First-principles data

Compound; Case; Functional; Remark; Hf 4f7/2 BE (vs. E_vac of the adsorbate-free surface, one-point calibration to experiment) [eV]
bare m-HfO2(001) surface; "surface Hf atom (bonded to 6 O, and to F of the adsorbate; 1.1 Å below the adsorbate-free surface's top heavy atom; Hf-O 1.97 to 2.62 Å, Hf-adsorbate F 2.16 Å) beside reacted hexafluorobutadiene (split into C4F4 (on Hf and O) and 2 × F (on Hf)), coverage = 0.95/nm2"; HSE06 ΔSCF on r²SCAN+rVV10 geometries; "its lab check passed, but had no case like this; the surface is metastable, as it has a lower form; its calibration, in a metal, may not carry over; other products may be lower; less sure for a transition metal in a compound"; 21.80